Simulation summary

HISS run on wurtzite gallium mononitride (P6_3mc, No. 186), Ru interstitial (Ru_{i}), spin state with total moment 0 μB for defect charge +2 and 1 μB for defect charge +1 (remark: one charge is never the lowest (negative U); such values missed their lab check) finished: vertical emission energy for radiative electron capture at charge state +2 = 0.14 eV, vertical optical ionization energy, electron to the conduction band, initial charge state +1 = 2.09 eV, Eem for hole capture at q = +1 (vertical, if radiative) = 1.96 eV, vertical photoionisation energy for hole release from charge state +2 = 3.91 eV
r²SCAN+rVV10 run on rutile-phase TiO2, (101) film strained 25% of the way to the lattice of IrO2, space group P21/c, the ideal rutile cell's axes (remark: this method missed its lab check; r2SCAN+rVV10 missed a lab check of how strain shifts anatase's soft mode; undoped rutile TiO2 comes out much too soft) finished: soft-mode frequency (E ∥ a) = 110 cm^-1, soft-mode frequency along the b axis = 119 cm^-1, soft-mode wavenumber along c = 110 cm^-1, soft-mode share of the a-axis lattice permittivity = 0.44, soft-mode fraction of the ionic dielectric tensor component ε_ion,bb = 0.98, c-axis soft-mode contribution normalized to the c-axis ionic dielectric constant = 0.59
r²SCAN+rVV10 run on tetragonal (P42/nmc) HfO2 with La on 6.25% of the cation sites and Mo on 3.12% of the cation sites, stress-free, one quasi-random Hf29La2MoO64 cell (remark: the tetragonal cell is distorted, and is tetragonal only on average) finished: ECN of O = 3.2, average length of bonds to O = 2.129 Å
PBEsol + Landauer transport run on the Σ41 (540)[001] symmetric tilt grain boundary in bcc W (remark: the same calculation in r2SCAN missed its lab check) finished: specific resistance = 0.783 fΩ m², mean electron reflectivity = 41.2 %, Landauer conductance divided by cross-sectional area = 0.5268 ×10¹⁵ S/m²
rev-vdW-DF2 run on hydroxylated tetragonal SrTiO3(001), SrO-ended, with 3.3 OH that bridge two Sr and 3.3 lattice OH per nm², band of the skeletal bend at OH bonded to two Sr and Ti (mixed with the skeletal bend at OH bonded to two Sr; 3 modes per cell), 1.2 nm² surface cell (remark: not checked against measurements; the real surface's full reconstruction is left out; less sure, as it couples to atoms that were held) finished: IR band intensity per simulation cell (electric field along the surface normal) = 1.8 km/mol
ωB97X-D3(BJ) run on vapor-phase conversion of PtCl2(CO)2 into PtH(SiH3)Cl2(CO)2 via SiH4 oxidative addition finished: partial charge on the product's platinum atom (Hirshfeld scheme) = 0.34 e
TASK on r²SCAN geometries run on F-43m SiGe host with antimony incorporated at 3.12% of the germanium lattice positions (7.3×10²⁰ cm⁻³), ordered alloy, periodically repeated neutral dopants, lattice constants fixed at the undoped r2SCAN values, no SOC (remark: not checked against measurements) finished: EF − EC = 0.230 eV
DFT-r2SCAN run on α-niobium(IV) oxide (I4_1/a, No. 88), Au interstitial (Au_{i}) (remark: this charge state isn't settled) finished: d_min(Au–O), q = +3 = 2.02 Å, d_min(Au–O), q = +2 = 2.00 Å, d_min(Au–O), q = +1 = 2.02 Å
PBEsol on r²SCAN+rVV10 geometries run on Pca2_1 Hf0.5Zr0.5O2 (010) slab in vacuum (6 cation layers), P ∥ c, alternating Hf/Zr planes, 4 H2O(ads)/27 Å² on each face (remark: not checked against measurements) finished: energy above the monoclinic bulk (space group P21/c), with H2O referenced to the free molecule at 0 K = -233.6 meV per cation, energy of the parent bulk crystal relative to the bulk monoclinic (P21/c) phase = 55.2 meV per cation
transition-state theory on rev-vdW-DF2//r²SCAN+rVV10 run on β-Si3N4(0001) with 6.0 OH and 6.0 NH per nm², reaction O-H* + Ru(EtCp)(NC4H4) → O-Ru(EtCp)* + pyrrole (Ru(EtCp)(NC4H4) = (ethylcyclopentadienyl)(pyrrolyl)ruthenium), 1.50 nm² cell, gas at 10 Pa (remark: this method missed its lab check on sticking probabilities; the slab has a lower form) finished: log10 of the site-normalized net reaction rate in s⁻¹ at 150 °C, with competing channels neglected = -6.8, log10 of the site-normalized net reaction rate in s⁻¹ at 250 °C, with competing channels neglected = -4.8, log10 of the site-normalized net reaction rate in s⁻¹ at 350 °C, with competing channels neglected = -3.5, log10 of the site-normalized net reaction rate in s⁻¹ at 450 °C, with competing channels neglected = -2.9
DFT-r2SCAN run on amorphous InGaZnO4 generated with a cooling rate of 3 K/ps, Ga atom (bonded to 5 O; 2.74 Å from the defect) at an O vacancy holding one H (charge +1; as H on metal; the missing O was bonded to 3 In and 1 Zn; nearest metals In at 2.1 Å, In at 2.1 Å, In at 2.5 Å, Zn at 2.7 Å and Ga at 3.1 Å) (remark: not checked against measurements; a learned potential made the glass; without the cell's charged background, about 0.2 eV higher per unit of positive charge; with the core hole its sign may differ) finished: initial-state gallium 1s core-electron binding energy minus its mean value in the film without defects = 0.08 eV, Ga 1s binding energy shift without final-state effects, relative to the same atom in the absence of the defect = 0.07 eV
r²SCAN+rVV10 run on bare Ir(111) slab, reaction BuSH → SBu* + H* (by S-H scission; BuSH = butanethiol), surface cell area 1.02 nm² (remark: this method missed its lab check on barriers) finished: activation energy from the adsorbed state = 0.27 eV, transition-state energy relative to the separated reactants = -1.68 eV